DFT results

When B2 MgTl is calculated with PET-OMAD-S (machine-learned potential), the bulk modulus B<sub>0</sub> is 38 GPa.